[DD-PBE0] peroxide-type STH defect (q = +2) in a-InGaZnO4 (3 K/ps quench), average for sites at the top of the valence band (remark: a learned potential made the glass; not checked against measurements, and a related check on crystals missed): (0/2+) charge transition level below the CBM = 2.05 eV, (0/2+) charge transition level above the VBM = 1.49 eV